Simulation summary

- FePdSb4 (P21/c), (010) surface plane, film thickness 9.5 Å: r2SCAN (remark: doubtful: the cells may differ in a second way, such as a distortion that only some of them made, so their differences needn't come from the stated change) surface energy 0.63 J/m²
- AgP3O8 (C2/m), (110) surface plane, film thickness 12.3 Å: r2SCAN surface energy 1.41 J/m²
- ScRh2Si2 (I4/mmm), (100) surface plane, film thickness 5.9 Å: r²SCAN+rVV10 (remark: doubtful: it includes the strain energy of another functional's geometry) surface energy 2.35 J/m²
- RuRh2Pt (I-4m2), (100) surface plane, film thickness 9.5 Å: TM (remark: doubtful: it includes the strain energy of another functional's geometry) surface energy 3.08 J/m²
- MgCd2STe2 (P3m1), (11-20) surface, 6.6 Å film: LDA (remark: doubtful: it includes the strain energy of another functional's geometry) surface energy 0.43 J/m²
- IrGe4 (Ccce), (001) surface plane, film thickness 11.4 Å: PBEsol surface energy 1.30 J/m²
- FeIr5 (Cm), (010) surface plane, film thickness 5.4 Å: HSE12s (remark: doubtful: it includes the strain energy of another functional's geometry) surface energy 3.02 J/m²
- B20 NiSi (P213), (001) surface, 8.9 Å film: PBEsol surface energy 1.09 J/m²
- Ta2W2C3Si (C2/m), (010) surface, 4.6 Å film: TM (remark: doubtful: it includes the strain energy of another functional's geometry) surface energy 2.86 J/m²
- rhombohedral sodium azide, (10-10) surface plane, film thickness 5.3 Å: PET-OMat-S (machine-learned potential) surface energy 0.42 J/m²
- Lu2Te3 (R-3), (11-20) surface, 7.3 Å film: PBEsol surface energy 0.53 J/m²
- Mg2CdO3 (Cc), (010) surface plane, film thickness 10.1 Å: HSE06 surface energy 1.13 J/m²
- Cd2HgS2Se (Imm2), (010) surface plane, film thickness 6.3 Å: rev-vdW-DF2 (remark: doubtful: it includes the strain energy of another functional's geometry) surface energy 0.44 J/m²
- PdNiZnIn (F-43m), (110) surface plane, film thickness 10.9 Å: MACE-MPA-0 (machine-learned potential) surface energy 0.91 J/m²
- Nb2PdSi2 (P4/mbm), (100) surface plane, film thickness 19.1 Å: WC (remark: doubtful: it includes the strain energy of another functional's geometry) surface energy 2.59 J/m²
- IrAsTe (P21/c), (100) surface plane, film thickness 12.4 Å: PET-MAD-S 1.6 (machine-learned potential) surface energy 0.78 J/m²
- ZrNb2Mo2 (Cmcm), (001) surface plane, film thickness 9.3 Å: PBEsol surface energy 2.36 J/m²
- PdCu8 (I4/mmm), (100) surface, 11.5 Å film: SevenNet-0 (machine-learned potential) surface energy 1.54 J/m²
- TlCrOsO6 (P312), (11-20) surface plane, film thickness 5.1 Å: PBEsol+SOC surface energy -0.04 J/m²
- Nb2WMo8 (C2/m), (001) surface plane, film thickness 13.6 Å: r²SCAN+rVV10 surface energy 3.67 J/m²
- LaRhSi2 (Cmcm), (001) surface plane, film thickness 8.4 Å: HSE12s+SOC (remark: doubtful: it includes the strain energy of another functional's geometry) surface energy 1.35 J/m²
- rhombohedral nickel subselenide, (10-10) surface plane, film thickness 8.6 Å: HSE06 (remark: doubtful: it includes the strain energy of another functional's geometry) surface energy 0.86 J/m²
- thallium nickelate (TlNiO3) (Pnma), (001) surface plane, film thickness 7.8 Å: HSE06 (remark: doubtful: it includes the strain energy of another functional's geometry) surface energy 0.82 J/m²
- Ag3Te (P63/mmc), (10-11) surface plane, film thickness 10.6 Å: WC (remark: doubtful: it includes the strain energy of another functional's geometry) surface energy 0.27 J/m²
- TiTaNb2N4 (P4mm), (110) surface plane, film thickness 4.3 Å: HSE06 (remark: doubtful: it includes the strain energy of another functional's geometry) surface energy 1.35 J/m²
- La5Ga4Al (P4/mmm), (101) surface plane, film thickness 10.9 Å: HSE06 (remark: doubtful: it includes the strain energy of another functional's geometry) surface energy 1.15 J/m²
- Sc4PdZnGa2 (R-3m), (11-20) surface, 7.0 Å film: SevenNet-0 (machine-learned potential) surface energy 1.05 J/m²
- Zr2CoSi2 (C2/m), (001) surface plane, film thickness 8.2 Å: PBEsol surface energy 2.19 J/m²
- YPd5Al2 (I4/mmm), (100) surface plane, film thickness 10.2 Å: rev-vdW-DF2 (remark: doubtful: it includes the strain energy of another functional's geometry) surface energy 1.73 J/m²
- In5N3P2 (R3m), (11-20) surface plane, film thickness 7.5 Å: PET-OMat-S (machine-learned potential) surface energy 0.57 J/m²
- Hf4GeC2Bi (P-6m2), (11-20) surface plane, film thickness 5.0 Å: AM05 (remark: doubtful: it includes the strain energy of another functional's geometry) surface energy 2.13 J/m²
- Pt2NiAg (P4/mmm), (110) surface plane, film thickness 5.8 Å: MACE-MPA-0 (machine-learned potential) surface energy 1.57 J/m²